Calculations on MgNiAl2 (space group Cmcm) with DFT-r2SCAN yield a density ρ of 3.66 g/cc, an energy relative to the most stable decomposition products of 35 meV per atom, a crystal binding energy relative to isolated atoms of 3.76 eV atom⁻¹ and a D(E_F) of 0.33 per eV per atom.
With DFT-r2SCAN, we obtain for NiAs-type ZrTe (space group P63/mmc) a density ρ of 7.53 g/cc, an energy relative to the most stable decomposition products of 82 meV per atom, a crystal binding energy relative to isolated atoms of 4.94 eV atom⁻¹ and a D(E_F) of 0.38 per eV per atom.
With DFT-r2SCAN, we obtain for VRhPd2 (space group Cmcm) a density ρ of 10.82 g/cc, an energy relative to the most stable decomposition products of 56 meV per atom, a crystal binding energy relative to isolated atoms of 4.85 eV atom⁻¹ and a D(E_F) of 0.62 per eV per atom.
With DFT-r2SCAN, we obtain for Sr3SiH2 (space group Pnma) a density ρ of 3.24 g/cc, an energy relative to the most stable decomposition products of 46 meV per atom and a crystal binding energy relative to isolated atoms of 2.97 eV atom⁻¹.
With DFT-PBE, we obtain for BaGaGeBi (space group I4/mmm) a density ρ of 6.78 g/cc, an energy relative to the most stable decomposition products of 42 meV per atom, a crystal binding energy relative to isolated atoms of 3.16 eV atom⁻¹ and a D(E_F) of 0.32 per eV per atom.
With DFT-r2SCAN, we obtain for Mo6Tl5Te8 (space group Pm) (ISPIN = 1) a density ρ of 7.33 g/cc, a crystal binding energy relative to isolated atoms of 3.59 eV atom⁻¹ and a D(E_F) of 0.179 per eV per atom.
Calculations on ZrTaBN (space group Cmcm) with DFT-PBE yield a density ρ of 10.44 g/cc, an energy relative to the most stable decomposition products of 69 meV per atom, a crystal binding energy relative to isolated atoms of 7.67 eV atom⁻¹ and a D(E_F) of 0.35 per eV per atom.
With DFT-PBE, we obtain for Ta4ZnB4 (space group Immm) a density ρ of 13.17 g/cc, an energy relative to the most stable decomposition products of 125 meV per atom, a crystal binding energy relative to isolated atoms of 7.12 eV atom⁻¹ and a D(E_F) of 0.50 per eV per atom.
With r2SCAN+rVV10, we obtain for NaAl(CO3)(OH)2 (space group Imma) a density ρ of 2.49 g/cc, an energy relative to the most stable decomposition products of -4 meV per atom and a crystal binding energy relative to isolated atoms of 5.15 eV atom⁻¹. Experimentally, NaAl(CO3)(OH)2 (Imma) has a density of 2.4 g/cm³ (printed as relative density).
With DFT-r2SCAN, we obtain for Al3Fe2Mn4Li3 (space group P-3m1) a density ρ of 4.35 g/cc, an energy relative to the most stable decomposition products of 142 meV per atom, a crystal binding energy relative to isolated atoms of 3.17 eV atom⁻¹ and a D(E_F) of 0.47 per eV per atom.
With r2SCAN+rVV10, we obtain for Lu2TeO6 (space group P2_1/c) a density ρ of 8.06 g/cc, an energy relative to the most stable decomposition products of 78 meV per atom and a crystal binding energy relative to isolated atoms of 5.94 eV atom⁻¹.
With DFT-r2SCAN, we obtain for PtLaB (space group P2_13) a density ρ of 10.38 g/cc, an energy relative to the most stable decomposition products of 185 meV per atom, a crystal binding energy relative to isolated atoms of 6.09 eV atom⁻¹ and a D(E_F) of 0.40 per eV per atom.
Calculations on Cd13Sb10 (space group P-1) with r2SCAN+rVV10 yield a density ρ of 6.91 g/cc, an energy relative to the most stable decomposition products of 10 meV per atom and a crystal binding energy relative to isolated atoms of 2.03 eV atom⁻¹.
With r2SCAN+rVV10, we obtain for CsTaOF4 (space group P4/m) a density ρ of 5.21 g/cc and a crystal binding energy relative to isolated atoms of 5.66 eV atom⁻¹.
Calculations on TiCu2Tl2S4 (space group P4_2/mcm) with DFT-r2SCAN yield a density ρ of 5.92 g/cc, an energy relative to the most stable decomposition products of -44 meV per atom and a crystal binding energy relative to isolated atoms of 4.00 eV atom⁻¹.
Calculations on MnVAs2 (space group Pmc2_1) with DFT-r2SCAN yield a density ρ of 6.43 g/cc, an energy relative to the most stable decomposition products of 37 meV per atom, a crystal binding energy relative to isolated atoms of 3.93 eV atom⁻¹ and a D(E_F) of 0.42 per eV per atom.
With DFT-r2SCAN, we obtain for GeSi2O6 (space group C2) a density ρ of 3.21 g/cc, an energy relative to the most stable decomposition products of 29 meV per atom and a crystal binding energy relative to isolated atoms of 5.95 eV atom⁻¹.
With DFT-r2SCAN, we obtain for Rb (space group Im-3m) a density ρ of 1.50 g/cc, an energy relative to the most stable decomposition products of 1 meV per atom, a crystal binding energy relative to isolated atoms of 0.75 eV atom⁻¹ and a D(E_F) of 0.84 per eV per atom. Experiment gives it a density of 1.532 g/cm³ (body-centered cubic) and a cohesive energy of 82 kJ/mol (sublimation energy).
Calculations on MnCa3Li5N6 (space group Pnma) with DFT-r2SCAN yield a density ρ of 2.83 g/cc, an energy relative to the most stable decomposition products of 138 meV per atom and a crystal binding energy relative to isolated atoms of 3.72 eV atom⁻¹.
With vdW-DF-cx, we obtain for TiAs2S5 (space group C2/m) (ISPIN = 1) a density ρ of 3.61 g/cc and a D(E_F) of 0.048 per eV per atom.
Calculations on CuCsF4 (space group I4/mcm) with DFT-r2SCAN yield a density ρ of 3.84 g/cc, an energy relative to the most stable decomposition products of 62 meV per atom and a crystal binding energy relative to isolated atoms of 3.49 eV atom⁻¹.
Calculations on NaLu2TaO6 (space group P21) with r2SCAN+rVV10 yield a density ρ of 8.80 g/cc, an energy relative to the most stable decomposition products of -4 meV per atom and a crystal binding energy relative to isolated atoms of 7.00 eV atom⁻¹.
With DFT-r2SCAN, we obtain for SrCaC2O6 (space group R-3) a density ρ of 3.10 g/cc, an energy relative to the most stable decomposition products of 22 meV per atom and a crystal binding energy relative to isolated atoms of 6.04 eV atom⁻¹.
With DFT-PBE, we obtain for TiCe2B5 (space group Pmma) a density ρ of 6.53 g/cc, an energy relative to the most stable decomposition products of 62 meV per atom, a crystal binding energy relative to isolated atoms of 6.29 eV atom⁻¹ and a D(E_F) of 0.55 per eV per atom.
With r2SCAN+U, we obtain for TcCrK2O6 (space group Fm-3m) a density ρ of 4.69 g/cc and an energy relative to the most stable decomposition products of 124 meV per atom.
With DFT-PBE, we obtain for ReAlSi (space group Fdd2) a density ρ of 9.75 g/cc, an energy relative to the most stable decomposition products of 68 meV per atom and a crystal binding energy relative to isolated atoms of 5.67 eV atom⁻¹.
Calculations on ZnRu3Lu2 (space group P6_3/mmc) with DFT-r2SCAN yield a density ρ of 11.59 g/cc, an energy relative to the most stable decomposition products of 21 meV per atom, a crystal binding energy relative to isolated atoms of 5.22 eV atom⁻¹ and a D(E_F) of 0.77 per eV per atom.
Calculations on Ce2Rh6B (space group Fm-3m) (no spin) with DFT-r2SCAN yield a density ρ of 10.87 g/cc, a crystal binding energy relative to isolated atoms of 6.00 eV atom⁻¹ and a D(E_F) of 0.92 per eV per atom.
Calculations on Rb2Bi2ZrSe6 (space group P-31m) with r2SCAN+rVV10 yield a density ρ of 5.42 g/cc, an energy relative to the most stable decomposition products of 4 meV per atom and a crystal binding energy relative to isolated atoms of 3.72 eV atom⁻¹.
Calculations on CaOHCl (space group P6_3mc) with r2SCAN+rVV10 yield a density ρ of 2.46 g/cc, an energy relative to the most stable decomposition products of -65 meV per atom and a crystal binding energy relative to isolated atoms of 4.58 eV atom⁻¹.
Calculations on Cr3KF9 (space group C2/c) with r2SCAN+U yield a density ρ of 3.59 g/cc and an energy relative to the most stable decomposition products of -3 meV per atom.
With DFT-r2SCAN, we obtain for OsPTe (space group P21/c) a density ρ of 10.26 g/cc, an energy relative to the most stable decomposition products of 94 meV per atom and a crystal binding energy relative to isolated atoms of 4.93 eV atom⁻¹.